Relaxed structures from a DFT study of the reaction SiH3Cl* → SiH2Cl* + H* on Si-terminated Mo3Si(110) precovered with 3.7 N(CH3)2 per nm²

They can include metastable forms and reference structures, such as a clean host or a free molecule. Learned potentials proposed many of the starting structures, and made any amorphous part.

A slab (C10H30Mo48N5Si24), relaxed in rev-vdW-DF2 with the first 32 atoms held:
117
Lattice="11.9807 0 0 -3.9936 11.2955 0 0 0 22.5" pbc="T T F"
Si 5.99 0 6
Si 9.984 1.412 6
Si 1.997 2.824 6
Si 5.99 4.236 6
Si -1.997 5.648 6
Si 1.997 7.06 6
Si 5.99 8.472 6
Si -1.997 9.884 6
Mo 0.499 0.706 6.865
Mo 3.494 0.706 6.865
Mo -0.499 3.53 6.865
Mo 8.486 3.53 6.865
Mo 4.493 6.354 6.865
Mo 7.488 6.354 6.865
Mo 0.499 9.178 6.865
Mo 3.494 9.178 6.865
Mo 7.987 0.706 7.729
Mo 5.99 2.118 7.729
Mo 3.994 3.53 7.729
Mo 1.997 4.942 7.729
Mo 0 6.354 7.729
Mo -1.997 7.766 7.729
Mo 7.987 9.178 7.729
Mo 5.99 10.589 7.729
Mo 1.498 2.118 8.594
Mo 10.483 2.118 8.594
Mo 6.489 4.942 8.594
Mo 9.485 4.942 8.594
Mo 2.496 7.766 8.594
Mo 5.491 7.766 8.594
Mo -1.498 10.589 8.594
Mo 1.498 10.589 8.594
Si 0.005 0.002 9.425
Si 3.984 1.393 9.438
Si 7.98 2.833 9.424
Si -0.002 4.237 9.412
Si 3.992 5.656 9.44
Si 0.015 8.482 9.439
Si 7.988 7.07 9.464
Si 3.998 9.884 9.472
Mo 9.438 0.644 10.328
Mo 6.55 0.762 10.335
Mo 5.405 3.453 10.306
Mo 2.565 3.6 10.306
Mo 1.46 6.266 10.337
Mo -1.458 6.449 10.303
Mo -2.529 9.119 10.338
Mo 6.529 9.241 10.336
Mo -0.006 2.126 11.11
Mo 9.985 3.541 11.116
Mo 7.974 4.956 11.148
Mo 5.966 6.343 11.139
Mo 2.001 0.698 11.154
Mo 3.993 7.772 11.168
Mo 1.993 9.171 11.154
Mo 0.001 10.591 11.153
Mo 7.576 2.233 11.989
Mo 0.377 4.8 11.999
Mo 7.54 10.73 11.999
Mo 4.448 2.039 12.106
Mo 3.528 5.028 12.147
Mo 8.434 7.727 12.136
Mo -0.453 7.814 12.075
Mo 4.492 10.551 12.17
Si 5.997 0.031 12.737
Si 2.037 2.886 12.656
Si 5.922 4.148 12.67
Si -1.968 5.733 12.679
Si 1.951 7.033 12.725
Si 9.977 1.428 12.844
Si 6.008 8.515 12.765
Si -2.022 9.886 12.831
N 2.686 6.054 14.139
N 7.143 8.009 14.161
N 3.095 10.901 14.163
H 6.766 5.924 14.259
H 2.606 8.859 14.303
H 4.476 7.143 14.358
N 10.339 1.935 14.509
H 0.832 5.053 14.48
N -1.562 10.046 14.538
H 0.057 0.704 14.643
H 2.4 0.853 14.558
H 7.445 1.657 14.56
H 8.798 3.371 14.606
H 7.437 10.056 14.625
H -1.381 7.966 14.847
C 7.08 6.747 14.914
H 10.406 3.996 15.029
C 1.737 5.367 15.028
C 3.8 6.531 14.967
C 2.893 9.689 14.959
C 2.824 0.014 15.124
H 3.931 0.146 15.121
C 7.399 0.698 15.097
C -0.389 1.58 15.136
H 0.358 2.403 15.059
C 9.74 3.105 15.11
C 7.384 9.086 15.135
H 8.082 6.512 15.313
C -1.04 8.917 15.289
H 0.069 8.91 15.308
H 4.356 5.662 15.358
H 2.201 4.462 15.457
H 3.831 9.434 15.48
H 8.376 0.524 15.576
H 8.332 8.921 15.669
H 2.101 9.838 15.719
H 1.421 6.043 15.846
H 6.379 6.828 15.765
H 3.437 7.127 15.825
H 6.61 0.777 15.87
H 6.556 9.124 15.87
H 2.481 0.08 16.175
H 11.45 1.349 16.21
H 9.534 2.936 16.185
H -1.385 8.954 16.343
